DFT results

| compound | space group | case | method | remark | computed E_gap [eV] | experiment |
|---|---|---|---|---|---|---|
| Cs2PbCl2At2 | I4/mmm, No. 139 | +1% strain applied along the [110] axis | r2SCAN | - | 2.66 | - |
| Mg2CuInS4 | I-42m, No. 121 | - | r2SCAN+D3(BJ)-ATM | - | 1.58 | - |
| K2GeBr4 | C2/m, No. 12 | biaxially strained by -1% in the (001) plane | HSE06 | - | 3.17 | - |
| Ag3BiS4 | I-42m | - | HISS | doubtful | 0.81 | - |
| AuAgIn3Sn | Pmm2, No. 25 | at 4.5 gigapascals | r2SCAN | - | 0.00 | - |
| Sr2CoO3 | Immm | - | HSE06 | doubtful | 2.32 | - |
| ordered Hf0.5Ti0.5NiW | Imm2, No. 44 | - | HSE06 | - | 0.00 | - |
| Sr2BiTaO6 | Fm-3m, No. 225 | - | GW (G0W0 from r2SCAN) | - | 3.42 | - |
| RuIn3 | P42/mnm, No. 136 | - | HSE03 | - | 0.45 | - |
| cubic Mg2Ge | - | - | N12-SX | - | 0.30 | band gap 0.54 eV (antifluorite, 298 K) |
| VS2 | R-3m, No. 166 | biaxially strained by +1.6% in the (0001) plane | PBEsol+SOC | - | 0.00 | - |
| BSe | R-3m, No. 166 | biaxially strained by +0.8% in the (0001) plane | evGW0@r2SCAN | - | 2.92 | - |
| ordered Mg0.4Zn0.6S0.8Te0.2 | R3m, No. 160 | biaxially strained by +1.5% in the (0001) plane | PBEsol | - | 0.20 | - |
| RbSnScF6 | P1 | - | r2SCAN | doubtful | 5.05 | - |
| AgCa2GaSe4 | I-42m, No. 121 | - | evGW0@PBEsol | - | 2.62 | - |
| 4H-SiC | P63mc, No. 186 | +2.4% strain applied along the [11-20] axis | ωB97X | - | 7.92 | unstrained SiC (4H, P63mc): band gap 3.2 eV (indirect) |